DFT results

| Compound | System | Theory | Shortest bond from adsorbate Br to surface Zr [Å] |
|---|---|---|---|
| HBr/ZrN(100) adsorption system with a bare substrate | coverage 0.73 per nm², reacted: split into Br (on Zr) and H (on Zr), 1 Br-H bond opened | vdW-DF2 | 2.70 |